DFT results

formula  space group  method  calculated spin-orbit-corrected direct band-gap energy [eV]
tetragonal C24H20AsI  I-4  r²SCAN+rVV10  2.18
monoclinic Cs6H5I  C2/m  r²SCAN+rVV10  3.27